Simulation summary

crystal, space group, theory, mean lattice thermal conductivity with one isotope of each element at 300 K by the Boltzmann equation in r2SCAN+U [W/(m K)]
CoNi₂KO₆, C2/m, r2SCAN+U, 37.96